DFT results

crystal  symmetry  method  result
ZnTc2O8  P-3m1  r²SCAN+rVV10 shifted to the HSE06 gap  n<sub>⊥c</sub> (λ = 589 nm) 2.14; n<sub>c</sub>(589 nm) 2.15
BiGaTe3  P21/m  r²SCAN+rVV10 shifted to the HSE06 gap  589 nm refractive index for polarization 20° off the c-axis 3.94; refractive index at 589 nm in a direction 22° from the a axis 4.48; refractive index n along [010] at λ = 589 nm 4.53
InAl2N3  Cc  r²SCAN shifted to the HSE06 gap  589 nm refractive index for polarization 11° off the c-axis 2.24; refractive index n along [010] at λ = 589 nm 2.27; refractive index at 589 nm in a direction 29° from the a axis 2.28
K3Pr2PmSe6  C2/m  r²SCAN+rVV10 shifted to the HSE06 gap  index of refraction at 589 nm for light polarized perpendicular to the ab-plane 2.33; refractive index n along [010] at λ = 589 nm 2.52; RI at 589 nm (along a) 2.52